{"formula": "Ca8Ga2Sn", "sg": "No. 12", "xc": "r2SCAN meta-GGA", "Ca 3d partial density of states at the Fermi level per eV per Ca atom": 0.36, "Ga 4s partial density of states at the Fermi level per eV per Ga atom": 0.016, "Ga 4p partial density of states at the Fermi level per eV per Ga atom": 0.15, "Sn 5s partial density of states at the Fermi level per eV per Sn atom": 0.018, "Sn 5p partial density of states at the Fermi level per eV per Sn atom": 0.11}
{"formula": "K3Al2As3", "sg": "No. 11", "xc": "r²SCAN+rVV10", "hole effective mass along b [m_0]": 0.70, "mh at 3° to [001] [m_0]": 1.4, "hole effective mass at 3° from the normal to the bc plane [m_0]": 3.6}
{"formula": "Ba3ZnGa2", "sg": "No. 65", "xc": "r2SCAN meta-GGA", "Re(ε) at 633 nm": -11, "imaginary part of the relative permittivity at 633 nm": 14}
{"formula": "ordered FrGa0.5Al0.5Se2", "sg": "No. 5", "xc": "HSE06 hybrid DFT", "calculated VBM–CBM gap [eV]": 3.4}
{"formula": "Y4N2Te2Se", "sg": "C2/m", "xc": "r2SCAN meta-GGA", "EFG Vzz (Se) [×10²¹ V/m²]": -7.29, "ηQ(Se)": 0.81}
{"formula": "La8CoIr3", "sg": "No. 166", "case": "193Ir Mössbauer spectrum", "xc": "r²SCAN+rVV10", "chemical isomer shift of Ir relative to iridium metal [mm/s]": 3.53}
{"formula": "LaPt2In3", "sg": "P6/mmm", "xc": "r2SCAN meta-GGA", "closest Pt–In contact distance [Å]": 2.80, "closest La–Pt contact distance [Å]": 3.40}
{"formula": "Cs2U2O5F2", "sg": "No. 12", "xc": "r²SCAN+U", "electron occupation of the 2p subshell per oxygen atom": 4.6, "occupied O 2p band center relative to the valence band maximum [eV]": -2.73, "electron occupation of the 2p subshell per fluorine atom": 5.5, "occupied F 2p band center relative to the valence band maximum [eV]": -4.66}
{"formula": "BaMg4Ga2", "sg": "No. 65", "xc": "r2SCAN meta-GGA", "Ba 5d partial density of states at the Fermi level per eV per Ba atom": 0.64, "Ga 4s partial density of states at the Fermi level per eV per Ga atom": 0.060, "Ga 4p partial density of states at the Fermi level per eV per Ga atom": 0.72}
{"formula": "FeCuP", "sg": "No. 129", "xc": "r2SCAN meta-GGA", "density of states at the Fermi energy [per eV per atom]": 0.20}
{"formula": "CeMn2I8", "sg": "No. 12", "xc": "r²SCAN+U+rVV10 shifted to the HSE06 gap", "refractive index for 589 nm light polarised parallel to the b-axis": 2.17, "n(589 nm) at 37° from the a axis": 2.35, "refractive index (589 nm, 12° from c)": 2.54}
{"formula": "Ni2Au8Zn", "sg": "No. 12", "xc": "r2SCAN meta-GGA", "Ni 3d partial density of states at the Fermi level per eV per Ni atom": 1.19, "Au 5d partial density of states at the Fermi level per eV per Au atom": 0.098, "Zn 3d partial density of states at the Fermi level per eV per Zn atom": 0.004}
{"formula": "La3Al3Ge2", "sg": "Cmcm", "xc": "r2SCAN meta-GGA", "enthalpy of formation [eV per atom]": -0.7}
{"formula": "Ag8Sb5As3S16", "sg": "No. 1", "xc": "r2SCAN meta-GGA", "elastic shear modulus [GPa]": 19.0, "Young's modulus [GPa]": 49.4, "lateral contraction ratio ν": 0.30, "theoretical density [g cm⁻³]": 5.21, "B [GPa]": 40.1, "universal anisotropy factor AU": 0.26}
{"formula": "Cs2TlGaCl6", "sg": "No. 225", "xc": "r²SCAN+rVV10", "average volume per atom [Å³ per atom]": 31}
{"formula": "MgPt7Sn2P2", "sg": "No. 139", "xc": "r2SCAN meta-GGA", "ε2^inter(3 eV)": 12, "ε2^inter(5 eV)": 5.7}
{"formula": "LaYMgZn", "sg": "No. 216", "xc": "r2SCAN meta-GGA", "average volume per atom [Å³ per atom]": 27}
{"formula": "Co2PaO6", "sg": "No. 162", "xc": "r²SCAN+U", "magnitude of the O quadrupole coupling constant [MHz]": 4.98, "highest NQR transition frequency for O [MHz]": 1.49}
{"formula": "Au3Sn2Bi2", "sg": "C2/m", "xc": "r²SCAN+rVV10", "resistivity–mean free path product along the worst axis [×10⁻¹⁶ Ω m²]": 24.2}
{"formula": "Au2SnTe", "sg": "P21/m", "xc": "r²SCAN+rVV10", "small-sphere absorption in water over the 400–700 nm range [μm²/μm³]": 13, "small-sphere absorption in water over the 700–1350 nm range [μm²/μm³]": 3.0}
{"formula": "Sc2Rh3Ir3", "sg": "Pmmm", "xc": "r2SCAN meta-GGA", "remark": "metallic, and in good metals electrons carry most of the heat", "B/G ratio": 2.17, "compressional wave velocity [km s⁻¹]": 5.27, "vt [km s⁻¹]": 2.82, "average sound velocity [km s⁻¹]": 3.15, "θD [K]": 381, "κph,min [W/m·K]": 1.0}
{"formula": "RbGd2CuSe4", "sg": "No. 63", "xc": "r²SCAN+rVV10", "B/G ratio": 1.82, "compressional wave velocity [km s⁻¹]": 3.78, "vt [km s⁻¹]": 2.13, "average sound velocity [km s⁻¹]": 2.37, "θD [K]": 237, "κph,min [W/m·K]": 0.50}
{"formula": "Y2BrCl2", "sg": "C2/m", "xc": "r²SCAN+rVV10", "average Bader charge of Br [e]": -0.75, "average Bader charge of Cl [e]": -0.81}
{"formula": "TlSrTiBr6", "sg": "No. 9", "xc": "r²SCAN+U+rVV10", "closest Ti–Br contact distance [Å]": 2.57, "closest Sr–Br contact distance [Å]": 3.07, "closest Tl–Br contact distance [Å]": 3.20}